Compound, System, Functional, Remark, Result
Si0.21875Ge0.78125/Ge on Si0.25Ge0.75(001), -, HSE06 + spin-orbit coupling, -, CBO (Ge relative to Si₀.₂₁₈₇₅Ge₀.₇₈₁₂₅) -0.008 eV; VBO (Si₀.₂₁₈₇₅Ge₀.₇₈₁₂₅ relative to Ge) -0.226 eV; calculated band gap of Si₀.₂₁₈₇₅Ge₀.₇₈₁₂₅ 0.938 eV; calculated band gap of Ge 0.704 eV
MoTe₂/phosphorene vdW heterojunction, -, r2SCAN+rVV10, -, adhesion energy 18.92 meV/Å^2; interlayer separation 3.64 angstrom; interfacial dipole -0.124 eV
BaTiO3/KTa0.75Sb0.25O3 on BaTiO3(001), -, a dielectric-dependent hybrid + spin-orbit coupling, -, VBO (BaTiO₃ relative to KTa₀.₇₅Sb₀.₂₅O₃) 0.522 eV; calculated band gap of BaTiO₃ 3.187 eV; calculated band gap of KTa₀.₇₅Sb₀.₂₅O₃ 4.095 eV
tetragonal YSi₂ (101) on a trigonal Li₂CeP₂ (10-11) substrate, -, r2SCAN+rVV10, -, shortest nearest-neighbour distance across the interface 2.26 angstrom; interfacial dipole 0.00 eV
Fm-3m K2SnCl6(100) on Fm-3m PbSe(100), -, r2SCAN+rVV10 with HSE06 band edges, -, VBO (K₂SnCl₆ relative to PbSe) -2.69 eV
Cu (001) coating on N-terminated TaN (0001) (tungsten carbide structure), -, r2SCAN+rVV10, -, work of separation 3.18 J/m²; adhesion work (no more than twice the surface energy of the metal) 3.18 J/m²; equilibrium wetting angle θeq 55 degrees; interface spacing 1.68 angstrom
crystalline AgW on amorphous ZrO2 with 7 O/nm² between them, -, r2SCAN with HSE06 band edges, a learned potential made the glass; doubtful, Schottky barrier Φp 3.179 eV
S in place of Si at the interface of Al(001) on Si(001), 0.42×10¹⁴ per cm², r2SCAN, an idealized interface; this method failed its lab check, change in electron barrier height upon doping -0.07 eV
single-layer MoSSe (S side down)/Ti₂CCl₂, -, r2SCAN+rVV10, -, Wad (unrelaxed) 0.308 J/m²; interface distance d 3.158 angstrom; WF of the contact 4.622 eV; vacuum level (VL) shift due to the added sheet -0.579 eV
cubic CuBr (110)/tetragonal InGaP₂ (100) [zincblende (110)] interface, -, r2SCAN+rVV10, not checked against measurements, VBO (CuBr relative to InGaP₂) 0.49 eV; CBO (CuBr relative to InGaP₂) -0.02 eV
CoIn on amorphous HfO2, -, r2SCAN, a learned potential made the glass, work function Φ of the detached electrode 4.164 eV; W_sep (unrelaxed) 0.442 J/m²
hexagonal Ru (10-10) on a half-Heusler TaRuSb (110) substrate, -, r2SCAN+rVV10, this method failed a lab check: work of separation, work of separation 4.18 J/m²
tetragonal LaOF (001) on a fcc Cu (100) substrate, -, r2SCAN+rVV10, this method missed its lab check, "film ε∞,zz (z along the surface normal) 3.15"
orthorhombic ScAlO₃ (110)/trigonal SrMg₂Sb₂ (10-11) interface, -, r2SCAN+rVV10 with HSE06 band edges, -, VBO (ScAlO₃ relative to SrMg₂Sb₂) -4.05 eV; CBO (ScAlO₃ relative to SrMg₂Sb₂) 1.19 eV
tetragonal XeF₂ (110) on a eulytite-type Bi₄Ge₃O₁₂ (110) substrate, -, r2SCAN+rVV10, -, work of separation 0.26 J/m²; shortest nearest-neighbour distance across the interface 2.73 angstrom; interfacial dipole -0.43 eV
KTa0.75Sb0.25O3/LaAl0.5Sc0.5O3 on KTa0.75Sb0.25O3(001), -, a dielectric-dependent hybrid + spin-orbit coupling, -, VBO (KTa₀.₇₅Sb₀.₂₅O₃ relative to LaAl₀.₅Sc₀.₅O₃) -0.342 eV; calculated band gap of KTa₀.₇₅Sb₀.₂₅O₃ 4.124 eV; calculated band gap of LaAl₀.₅Sc₀.₅O₃ 6.241 eV
Sb(0001) on WSi2(110) (molybdenum disilicide structure), -, r2SCAN+rVV10, -, work of separation 1.51 J/m²; equilibrium wetting angle θeq 0 degrees; interface spacing 2.42 angstrom
Ti₃SiC₂ contact to InAs (001), -, r2SCAN with HSE06 band edges, this method failed a lab check: a barrier's change between two contacts on one III–V crystal; this method failed a lab check: a barrier's change between two nitrides or other such compounds on Si or Ge, Schottky barrier Φn -0.52 eV; Schottky barrier Φp 0.77 eV
O as an interstitial at the interface of NiGe(101) on Ge(111), 1.79×10¹⁴ per cm², r2SCAN, another sort of site lies lower; the Fermi level reaches a band edge; an idealized interface; this method failed its lab check, electron SBH 0.32 eV; p-type Schottky barrier height 0.04 eV
Bi in place of Ge or Si at the interface of NiSi0.5Ge0.5(10-1) on Si0.5Ge0.5(111), 1.88×10¹⁴ per cm², r2SCAN, an idealized interface; this method failed its lab check, "site energy w.r.t. the main interface site (substituting for Ge, 1st NiSi₀.₅Ge₀.₅ atomic layer) 0.00 eV; energy of the dopant on an interfacial Ge site with respect to the main interface site 0.11 eV; energy for Ge-site substitution in the NiSi₀.₅Ge₀.₅ interior with respect to the main interfacial site 1.00 eV"
a-SiO₂/Fe₃Ir interface, -, r2SCAN, a learned potential made the glass, "effective gate work function φm,eff 4.357 eV; work function Φ of the detached electrode 4.266 eV"
tetragonal Ba₂ZrO₄ (110) on a monoclinic Ta₂O₅ (100) substrate, -, r2SCAN+rVV10, -, work of separation 1.51 J/m²; shortest nearest-neighbour distance across the interface 1.95 angstrom; interfacial dipole -2.06 eV
cubic BaMoO₃ (111) on an orthorhombic SrCO₃ (100) substrate, -, r2SCAN+rVV10, this method failed a lab check: work of separation, work of separation 0.92 J/m²
cubic Pd₁₃Te₃ (110) on cubic CdSe (110), -, r2SCAN+rVV10 with HSE06 band edges, this method failed a lab check: a barrier's change between two metals on one substrate, Schottky barrier Φn 0.06 eV; Schottky barrier Φp 1.34 eV
cubic Pd₁₃Te₃ (110) on a skutterudite IrSb₃ (110) substrate, -, r2SCAN+rVV10, -, shortest nearest-neighbour distance across the interface 2.56 angstrom
a-Al₂O₃/Au interface, -, r2SCAN, a learned potential made the glass; this method failed a lab check: effective work function on HfO₂, "effective gate work function φm,eff 5.199 eV"
P4/mmm TiAlN2(001) [rock salt (100)] on I-4 Cu2ZnGeTe4(001), -, r2SCAN+rVV10, -, shortest nearest-neighbour distance across the interface 2.03 angstrom; interfacial dipole -3.37 eV
Se replacing Ge or Si at the interface of SiO₂ grown on Si₀.₇₅Ge₀.₂₅(001), 1.66×10¹⁴ cm⁻², r2SCAN, another sort of site lies lower; energies inside the oxide are probably several eV too high; a lone dopant may differ; an idealized interface; this method failed its lab check, "energy for Ge-site substitution in the Si₀.₇₅Ge₀.₂₅ interior with respect to the main interfacial site 0.72 eV; energy for Si-site substitution in the Si₀.₇₅Ge₀.₂₅ interior with respect to the main interfacial site 0.81 eV; energy change on moving the dopant from the main interface site to the Ge site in the sixth atomic layer on the Si₀.₇₅Ge₀.₂₅ side 0.78 eV; E(Si site, Si₀.₇₅Ge₀.₂₅ atomic layer 3) − E(main interface site) 0.14 eV; E(Ge site, Si₀.₇₅Ge₀.₂₅ atomic layer 3) − E(main interface site) 0.00 eV; substitutional impurity energy on the silicon site in the second atomic plane of Si₀.₇₅Ge₀.₂₅, referenced to the principal interface site 0.11 eV"
cubic VH₂ (111) on a trigonal ZrS₂ (0001) substrate, -, r2SCAN+rVV10, -, shortest nearest-neighbour distance across the interface 2.32 angstrom; interfacial dipole -0.96 eV
cubic ZrRh₃ (100) on a tetragonal BaTiO₃ (100) substrate, -, r2SCAN+rVV10, this method failed a lab check: work of separation, work of separation 3.06 J/m²
a-Al₂O₃/Mo₃W interface, -, r2SCAN, a learned potential made the glass; this method failed a lab check: effective work function on HfO₂, "effective gate work function φm,eff 4.085 eV"
cubic Cs₂PbCl₆ (111) on a trigonal CaMg₂N₂ (0001) substrate, -, r2SCAN+rVV10, -, work of separation 1.29 J/m²; shortest nearest-neighbour distance across the interface 2.63 angstrom; interfacial dipole 1.94 eV